RPBE//rev-vdW-DF2 gives the reaction Ru(tmm)* → Ru* + tmm* on Ru(10-15) (tmm: trimethylenemethane) (remark: the saddle is mainly another motion than the bond's breaking) an E_a from the adsorbed reactant of 0.49 eV.

r²SCAN+rVV10//rev-vdW-DF2 gives the reaction CH3N* → CH2N* + H* on Mo(110) (remark: the same calculation in rev-vdW-DF2 missed its lab check) an E_a from the adsorbed reactant of 0.47 eV.